DFT results

When CHCH₂OH_ads on cobalt (0001) is calculated with rev-vdW-DF2, the O–H bond length in the adsorbate is 0.98 Å. When SiCl₃OH adspecies on the Si termination of tetragonal WSi₂(112) is calculated with rev-vdW-DF2, the O–H bond length in the adsorbate is 0.98 Å, the O–Si bond length in the adsorbate is 1.62 Å and the d_max(Si-Cl) within the adsorbate is 2.06 Å. When SiCl₃OH adspecies on the Si termination of tetragonal MoSi₂(112) is calculated with rev-vdW-DF2, the O–H bond length in the adsorbate is 0.99 Å, the O–Si bond length in the adsorbate is 1.62 Å and the d_max(Si-Cl) within the adsorbate is 2.06 Å. When the CH₃C(CH)OH adsorbate on the Al/Rh-terminated RhAl(110) facet is calculated with rev-vdW-DF2, the O–H bond length in the adsorbate is 0.99 Å. We ran rev-vdW-DF2 on CHOH/γ-TiAl(110) (Al-terminated) (remark: some starts fell apart, so it may be short-lived) and found that its O–H bond length in the adsorbate is 0.98 Å. When CH₃CHOH on the (110) surface of molybdenum precovered with 10.7 fluorine atoms per nm² (surface cell area 1.12 nm²) is calculated with rev-vdW-DF2 (remark: the layer rearranges into a higher form than its reference, and a lower one may exist; the layer has a lower arrangement that the search missed), the O–H bond length in the adsorbate is 0.98 Å. When Ta(CH₃OH)N on N-terminated ε-TaN(10-11) is calculated with rev-vdW-DF2, the O–H bond length in the adsorbate is 1.00 Å and the Ta–N bond length in the adsorbate is 1.90 Å.